Calculated properties

HSE06 gives B7N6Sb in R3m a density of states within about 0.4 eV of the Fermi energy of 0.047 states/eV per atom. MACE-MPA-0 (machine-learned potential) gives cubic As1 Au1 Ba1 Sr1 in F-43m a ΔH_f of -0.94 eV per atom. PBEsol gives chalcopyrite magnesium silicon arsenide (under biaxial strain of -2% in the (110) plane) a lowest optical-branch frequency at the BZ center (negative for an imaginary mode) of 65.65 1/cm, an average κ_L at room temperature of 8.985 W/(m K), a lattice thermal conductivity κ_⊥ (normal to c) at room temperature of 9.345 W/(m K), a c-axis lattice thermal conductivity at room temperature of 8.264 W/(m K) and a κ_l,avg (300 K, no isotope scattering) of 9.073 W/(m K). G0W0+BSE gives NaLiTeO4 in I-4 (+1.6% uniaxial strain along [110]) a binding energy of the lowest Q = 0 exciton of 2.677 eV, an optical gap (lowest bright exciton) of 5.375 eV and a RI at 589 nm (incl. excitons) of 1.583. r2SCAN+D3(BJ) gives monoclinic ordered Mg0.25Cd0.75S0.75Se0.25 in Cm (remark: doubtful: it includes the strain energy of another functional's geometry) a ΔH_f of -1.02 eV per atom. r2SCAN predicts that rhombohedral zinc hexafluorozirconate in R-3 (-1.6% [0001] uniaxial strain) has a cell volume per atom of 16.2 Å³ per atom. MACE-MPA-0 (machine-learned potential) predicts that tetragonal Cu1 Ta2 W2 in I4/mmm has a bulk modulus B of 231 GPa. r2SCAN predicts that rhombohedral As2 B5 P2 Sb1 in R3m has a computed bandgap of 0.56 eV. rMS-RPBEl predicts that cubic Al1 Nb1 Ru2 in Fm-3m (-1.6% [001] uniaxial strain) has a density of states within about 0.2 eV of the Fermi energy of 0.054 states/eV per atom, an E_strain of 4.439 meV/atom and a tension-positive uniaxial stress of -5.947 GPa. mBJ predicts that CsNaHgTe2 in I-4m2 has a computed bandgap of 1.11 eV. PET-OMat-S (machine-learned potential) predicts that hexagonal Ba1 Sn1 Te1 in P-6m2 has a ΔH_f of -0.74 eV per atom. SevenNet-0 (machine-learned potential) predicts that GeSn2 in P3m1 (+1.5% uniaxial strain along [0001]) (remark: without LO-TO splitting) has an ω_max(Γ) of 203 1/cm. HSE06 gives tetragonal ordered BaZr0.5Ti0.5N2 in P4mm (under biaxial strain of -1.2% in the (001) plane) a cell volume per atom of 16.8 Å³ per atom. PBEsol gives orthorhombic ordered AlP0.25As0.5Sb0.25 in Pmm2 a bulk modulus B of 70 GPa. r2SCAN predicts that antiperovskite manganese copper nitride (remark: not the ground state) has a cell volume per atom of 12.2 Å³ per atom. Hartree-Fock+SOC gives trigonal Ga1 Ge1 P1 in P3m1 ([0001]–[11-20] shear strain: +4.5%) an E_strain of 8.601 meV/atom and a shearing stress (τ) of 2.762 GPa. PBEsol predicts that AgSnSb in P3m1 has a lowest optical-branch frequency at the BZ center (negative for an imaginary mode) of 89.62 1/cm. PET-MAD-S 1.6 (machine-learned potential) predicts that tetragonal ordered Ag2AuTa0.5Nb0.5S4 in P-4m2 has a cell volume per atom of 27.4 Å³ per atom. BEEF-vdW predicts that cubic Cl3 Mg3 P1 in Pm-3m has a computed E_g^dir of 2.452 eV. rVV10 predicts that tetragonal Ag2 Cl1 H1 O1 in P4mm has a bulk modulus B of 42 GPa. SevenNet-0 (machine-learned potential) gives TaTiNb4Si4 in P4/m (+1% biaxial strain in the (001) plane) (remark: without LO-TO splitting) an ω_max(Γ) of 381 1/cm. HISS+SOC predicts that AlLaSn in P4/nmm has a density of states within about 0.2 eV of the Fermi energy of 0.521 states/eV per atom. vdW-DF-cx gives tetragonal Mg2 Pd3 Sc1 in P4/mmm a cell volume per atom of 16.3 Å³ per atom. r2SCAN+D3(BJ)-ATM predicts that rhombohedral Mo2 Ta5 in R-3m has a cell volume per atom of 17.1 Å³ per atom. PBEsol gives trigonal Al1 In1 N3 Sc1 in P3m1 a ΔH_f of -1.01 eV per atom. AM05 predicts that rhombohedral Li1 S2 Y1 in R3m (remark: doubtful: it includes the strain energy of another functional's geometry) has a ΔH_f of -1.76 eV per atom. r2SCAN+rVV10 gives galena (PbS) in Fm-3m (+4.5% shear strain between [110] and [001]) an average nearest-neighbor distance of 2.971 Å, a shortest Pb–neighbor distance in the first coordination shell of 2.971 Å and a longest Pb bond length in the first coordination shell of 2.971 Å. PBEsol+SOC predicts that monoclinic Ge2 Pd1 Pt7 in Cm (remark: doubtful) has a density of states within about 0.2 eV of the Fermi energy of 0.646 states/eV per atom. PBEsol gives Ga3AlBN5 in R3m a directionally averaged hole effective mass (harmonic mean) of 0.562 m_0. PBEsol predicts that BaAgBiS3 in P21/m (remark: doubtful) has a mean electronic dielectric constant ε_∞ of 8.385, an average κ_L at room temperature of 1.091 W/(m K), a κ_l,avg (300 K, no isotope scattering) of 1.092 W/(m K) and a n_avg (long-wavelength limit, mean over directions) of 2.896. HSE06 predicts that monoclinic Ga1 S1 Se1 Tl1 in C2/m (+3% [100] uniaxial strain) has a computed bandgap of 1.06 eV. HSE06 gives BaZrCo2 in P4/mmm a ΔH_f of 0.00 eV per atom.